[HSE06] FMgSbSr (P4/nmm): calculated Eg^dir = 1.71 eV
[HSE06] NaTlF4 (P4/mmm): calculated Eg^dir = 4.18 eV, calculated band gap in the presence of spin-orbit coupling = 4.00 eV